DFT results

Within r2SCAN+rVV10, P4/mmm MnAl(001) grown on Fm-3m CaS(100) is found to have a shortest interfacial contact distance of 2.65 Å and a potential step due to the interface dipole of 2.13 eV. tetragonal La₅P₄Br in I4/m was studied in r2SCAN+rVV10, where its atomic volume equals 28 Å³/atom. Within r2SCAN+rVV10, P6/mmm YCu₅(0001) grown on Fm-3m Li₂O(111) is found to have a shortest interfacial contact distance of 2.20 Å and a potential step due to the interface dipole of 2.54 eV. Within HSE06 with spin–orbit coupling, the junction between InₓGa₁₋ₓAs (x = 0.5625) and AlAs₁₋ₓSbₓ (x = 0.5) (substrate: In₀.₆₂₅Al₀.₃₇₅As(001)) is found to have a barrier height for electrons going from the first layer to the second layer of 0.918 eV, a barrier height for holes going from the first layer to the second layer of 0.0926 eV, a calculated E_g(first layer) of 0.540 eV and a calculated E_g(second layer) of 1.55 eV. monolayer ZrSSe stacked on monolayer PdSe₂ was studied in HSE06 with r2SCAN's spin-orbit shift, where its calculated E_g(bottom layer) equals 2.25 eV and its calculated E_g(top layer) equals 1.38 eV. Within r²SCAN, W2C in Pbcn is found to have a net magnetization of 0.0 Bohr magnetons per atom. Within r2SCAN+rVV10, P6₃/mmc Ti₂AlN(10-10) grown on P4₂/mnm GeO₂(100) (remark: this method failed a lab check: work of separation) is found to have a work of separation of 2.69 J/m². hexagonal Zr₆BeGe₂ in P-62m was studied in r²SCAN, where its bulk modulus B equals 114 GPa. Within r2SCAN+rVV10, Cmcm Y₃Ge₄(001) grown on P6₃mc AlN(11-20) is found to have a shortest interfacial contact distance of 1.95 Å and a potential step due to the interface dipole of 0.325 eV. WNiP in P-62m (partner: Al(111)) was studied in r2SCAN+rVV10, where its W_ad on Al(111) (r²SCAN+rVV10) equals 2.89 J/m² and its ratio of work of adhesion to work of cohesion for the interface with Al(111) (DFT, r2SCAN+rVV10) equals 1.32. Within r2SCAN+rVV10, I-42d CuAlSe₂(110) grown on F-43m AlAs(110) is found to have a work of separation of 1.51 J/m², a shortest interfacial contact distance of 2.34 Å and a potential step due to the interface dipole of 0.0949 eV. P6/mmm YCu₅(0001) grown on R-3c InF₃(0001) was studied in r2SCAN+rVV10 (remark: this method failed a lab check: work of separation), where its work of separation equals 1.82 J/m². Within r2SCAN+rVV10, P63/mmc MoTe2(0001) on C2/m MnPS3(001) is found to have a work of separation of 0.299 J/m², a shortest interfacial contact distance of 3.88 Å and a potential step due to the interface dipole of 0.103 eV. Within r2SCAN+rVV10 with HSE06 band edges, the I-4m2 KGa₃(112)/Fm-3m MgSe(100) heterojunction is found to have a barrier height for holes going from the film to the substrate of 1.84 eV and a barrier height for electrons going from the substrate to the film of -0.182 eV. the junction between CdSe and Cd₀.₁₂₅Mg₀.₈₇₅Se₀.₈₁₂₅Te₀.₁₈₇₅ (substrate: Zn₀.₁₂₅Cd₀.₈₇₅Se(001)) was studied in HSE06 with spin–orbit coupling, where its barrier height for electrons going from the first layer to the second layer equals 1.08 eV, its barrier height for holes going from the first layer to the second layer equals 0.324 eV, its calculated E_g(first layer) equals 1.37 eV and its calculated E_g(second layer) equals 2.77 eV. Within r2SCAN+rVV10 with HSE06 band edges, the Fm-3m BaF₂(110)/P2/c InNbO₄(110) heterojunction is found to have a barrier height for holes going from the film to the substrate of -1.97 eV and a barrier height for electrons going from the substrate to the film of 2.00 eV. the junction between ZnS₁₋ₓTeₓ (x = 0.5) and AlP₁₋ₓSbₓ (x = 0.3125) (substrate: GaAs(110)) was studied in HSE06 with spin–orbit coupling (remark: this method failed a lab check: barrier for electrons), where its barrier height for electrons going from the first layer to the second layer equals -0.351 eV. Within r2SCAN+rVV10, Fm-3m CoSi₂(111) grown on P-3m1 CaO₂H₂(0001) (remark: this method failed a lab check: work of separation) is found to have a work of separation of 0.371 J/m². the R-3m CuCrO₂(1-102)/Cmcm BaZnOS(010) heterojunction was studied in r2SCAN+rVV10 with HSE06 band edges, where its barrier height for holes going from the film to the substrate equals 0.614 eV and its barrier height for electrons going from the substrate to the film equals 0.497 eV. Within HSE06 with r2SCAN's spin-orbit shift, monolayer PtS₂ stacked on monolayer MoSSe is found to have a calculated E_g(bottom layer) of 1.94 eV and a calculated E_g(top layer) of 2.62 eV. Pnma TiSi(210) on P42/mnm MgSb2O6(101) was studied in r2SCAN+rVV10, where its shortest interfacial contact distance equals 1.71 Å and its potential step due to the interface dipole equals -1.37 eV. Within r2SCAN+rVV10 with HSE06 band edges, monolayer PtS₂ stacked on monolayer WTe₂ is found to have a barrier height for electrons going from the bottom layer to the top layer of -0.536 eV. Pm-3m Pd₃Sn(100) on F-43m ZrCoBi(100) was studied in r2SCAN+rVV10 with HSE06 band edges (remark: this method failed a lab check: a barrier's change between two metals on one substrate), where its barrier height Φ_Bn equals 0.537 eV and its barrier height Φ_Bp equals 0.759 eV. Within r2SCAN+rVV10, Pm-3m LaPd₃(100) grown on Fm-3m NaBr(100) is found to have a shortest interfacial contact distance of 3.10 Å and a potential step due to the interface dipole of 0.176 eV.